Calculated properties

PBE+D3 gives a (11-20)-oriented ordered AlP<sub>0.5</sub>Sb<sub>0.5</sub> surface (R3m) (16.6 Å thick layer) a CBM depth below vacuum of 4.19 eV. LDA predicts that a sheet of TlGaSeTe (R3m) (1 layer) (remark: doubtful) has a CBM depth below vacuum of 3.87 eV. HSE06@PBE predicts that a (010)-oriented Ta<sub>2</sub>O<sub>5</sub> surface (Pmmn) (13.1 Å thick layer) has a CBM depth below vacuum of 3.95 eV. In the lab, Ta2O5 (phase not stated) shows an electron affinity of 3.3 eV. r²SCAN predicts that a (100)-oriented laurionite-type HPbOBr surface (3.6 Å thick layer) has a CBM depth below vacuum of 3.11 eV. rSCAN predicts that a sheet of 4H-SnS<sub>2</sub> (2L) has a CBM depth below vacuum of 5.28 eV. Experiment gives SnS2 (P-3m1) an electron affinity of 4.16 eV (single crystal, 300 K, slight surface contamination, possible band bending, XPS and IPES). SCAN predicts that Se<sub>Te</sub> (next to 2 Bi and 1 Sb) in a sheet of BiSbTe<sub>3</sub> (site fraction 1/12) (remark: doubtful) has a CBM depth below vacuum of 4.61 eV. LDA predicts that the (110) surface of xenotime YPO4 (I41/amd) (12.2 Å film) has a CBM depth below vacuum of 2.89 eV. r²SCAN predicts that the (11-20) surface of Al2PAs (R3m) (9.9 Å film) has a CBM depth below vacuum of 4.62 eV. LDA gives a (100)-oriented HfO<sub>2</sub> surface (Pca2<sub>1</sub>) (10.4 Å thick layer) a CBM depth below vacuum of 3.29 eV. Measurements on HfO2 (phase not stated) find an electron affinity of 2.5 eV. LDA gives a sheet of PbSb<sub>2</sub>Te<sub>4</sub> (R-3m) (1-layer-thick film) a CBM depth below vacuum of 4.49 eV. HSE06@PBE gives a (11-20)-oriented Li<sub>2</sub>NbBiO<sub>6</sub> surface (R-3) (10.4 Å thick layer) a CBM depth below vacuum of 6.00 eV. PBE predicts that a (11-20)-oriented ZnCd<sub>2</sub>Se<sub>2</sub>Te surface (P3m1) (4.4 Å thick layer) has a CBM depth below vacuum of 3.67 eV. r²SCAN gives a sheet of GeBi<sub>2</sub>Se<sub>4</sub> (R3m) (1-layer-thick film) (remark: doubtful) a CBM depth below vacuum of 4.73 eV. r²SCAN predicts that the (11-20) surface of Ge3Si (P3m1) (11.8 Å film, hydrogen-capped) has a CBM depth below vacuum of 3.39 eV. r2SCAN+D3(BJ) gives a sheet of ordered Hf<sub>0.5</sub>Zr<sub>0.5</sub>S<sub>2</sub> (C2/m) (2L) a CBM depth below vacuum of 5.24 eV. LAK gives a (11-20)-oriented MgGeN<sub>2</sub> surface (P3m1) (9.6 Å thick layer) a CBM depth below vacuum of 3.71 eV.